{"formula": "Y3Au3Sb4", "sg": "I-43d", "case": "(100) surface, ending in half a plane of Y2Au2 over 2 Sb", "xc": "r2SCAN", "change in distance of the outermost Y atoms from the slab midplane on relaxation [Å]": -0.50, "change in distance of the outermost Au atoms from the slab midplane on relaxation [Å]": -0.65}